Computed values

1. orthorhombic K2SiAsP [Ima2]: hybrid DFT (HSE06) longest distance from As to its first shell of neighbours 2.372 Å
2. Mo2As3 [C2/m], +1% uniaxial strain along [001]: DFT (r2SCAN) longest distance from As to its first shell of neighbours 2.607 Å, mean transverse strain -0.256 %
3. orthorhombic Rb4K8SbAsBi2 [Imm2]: DFT-PBEsol longest distance from As to its first shell of neighbours 3.526 Å
4. monoclinic B6As5Sb [Cm], -1% isotropic strain within the (001) plane: hybrid DFT (HSE06) longest distance from As to its first shell of neighbours 2.101 Å, strain normal to the (001) plane 0.458 %
5. monoclinic ordered GaP0.5As0.5 [Cm], +2% isotropic strain within the (010) plane: DFT (r2SCAN) longest distance from As to its first shell of neighbours 2.491 Å, strain normal to the (010) plane -0.912 %
6. BaGeAs2O8 [C2/m], +1.6% biaxial strain in the (001) plane: DFT (r2SCAN) longest distance from As to its first shell of neighbours 1.726 Å, strain normal to the (001) plane -0.831 %
7. monoclinic ordered Ga0.625Al0.375As [Cm], under 4 GPa: DFT (r2SCAN) longest distance from As to its first shell of neighbours 2.427 Å, change in volume -4.735 %
8. monoclinic In3GaAl4SbAs7 [Pm], +3.6% isotropic strain within the (100) plane: hybrid DFT (HSE06) longest distance from As to its first shell of neighbours 2.670 Å, strain normal to the (100) plane -2.752 %
9. orthorhombic In2BSbAs2 [Imm2], -0.5% strain applied along the [100] axis: DFT (r2SCAN) longest distance from As to its first shell of neighbours 2.601 Å, mean transverse strain 0.116 %
10. monoclinic CuAg5As2S8 [C2], under 0.5 GPa: hybrid DFT (HSE06) longest distance from As to its first shell of neighbours 2.209 Å, change in volume -0.891 %
11. monoclinic W2Mo2P5As3 [Cm], under 1.5 GPa: DFT (r2SCAN) longest distance from As to its first shell of neighbours 2.604 Å, change in volume -0.841 %
12. triclinic Zn2Ge2PAs3 [P1], -1% strain applied along the [100] axis: DFT (r2SCAN) longest distance from As to its first shell of neighbours 2.529 Å, mean transverse strain 0.234 %
13. orthorhombic ordered InAs0.375Sb0.625 [C222], -2.4% strain applied along the [100] axis: DFT (r2SCAN) longest distance from As to its first shell of neighbours 3.139 Å, mean transverse strain 0.741 %
14. monoclinic Y6As2SbBi3 [C2/m], -3% strain applied along the [100] axis: DFT (r2SCAN) longest distance from As to its first shell of neighbours 2.991 Å, mean transverse strain 0.548 %
15. As3N5 [C2/c], at 10 GPa: DFT (r2SCAN) (remark: doubtful: the cell's symmetry or starting geometry may have kept it from a lower structure) longest distance from As to its first shell of neighbours 1.906 Å, change in volume -18.57 %
16. orthorhombic AuAsS [Pca2_1], +3% isotropic strain within the (001) plane: HSE06+D3 longest distance from As to its first shell of neighbours 2.488 Å, strain normal to the (001) plane -0.862 %